Calculated properties

- Hf2 Ir3 Zn2 (space group C2/m, No. 12): r²SCAN interband ε2 (3 eV) 14, interband ε2 (5 eV) 15
- Cu4ScS4 (space group I-42m): r²SCAN interband ε2 (0.5 eV) 5.6, interband ε2 (0.75 eV) 3.1, interband ε2 (1 eV) 2.2, interband ε2 (1.25 eV) 1.5, interband ε2 (1.5 eV) 0.76, interband ε2 (2 eV) 0.78
- ScNi4Si2 (space group P42/mnm): r²SCAN interband ε2 (0.5 eV) 88, interband ε2 (0.75 eV) 53, interband ε2 (1 eV) 35, interband ε2 (1.25 eV) 30, interband ε2 (1.5 eV) 29, interband ε2 (2 eV) 17
- Ga1 Hf1 Rh2 (space group Fm-3m, No. 225): r²SCAN interband ε2 (3 eV) 15, interband ε2 (5 eV) 14
- Au4 La1 Mg1 Sn2 (space group R-3m, No. 166): r²SCAN interband ε2 (3 eV) 15, interband ε2 (5 eV) 5.5
- LaGe3 (space group R-3m): r²SCAN interband ε2 (3 eV) 16, interband ε2 (5 eV) 7.7
- CrB-type VB: r²SCAN interband ε2 (3 eV) 18, interband ε2 (5 eV) 10
- Ga3 Ni1 Zr4 (space group Pmm2, No. 25): r²SCAN interband ε2 (3 eV) 11, interband ε2 (5 eV) 8.0
- Al1 Mn1 Pd6 (space group P4/mmm, No. 123): r²SCAN interband ε2 (0.5 eV) 63, interband ε2 (0.75 eV) 42, interband ε2 (1 eV) 30, interband ε2 (1.25 eV) 24, interband ε2 (1.5 eV) 24, interband ε2 (2 eV) 23
- Au1 Nb1 S2 (space group P-6m2, No. 187): r²SCAN interband ε2 (0.5 eV) 0.00, interband ε2 (0.75 eV) 0.05, interband ε2 (1 eV) 3.4, interband ε2 (1.25 eV) 6.3, interband ε2 (1.5 eV) 8.3, interband ε2 (2 eV) 14
- Au1 Mg4 Pt2 (space group R-3m, No. 166): r²SCAN interband ε2 (3 eV) 8.7, interband ε2 (5 eV) 3.6
- Ag1 In8 Y2 (space group P4/mmm, No. 123): r²SCAN interband ε2 (3 eV) 11, interband ε2 (5 eV) 4.9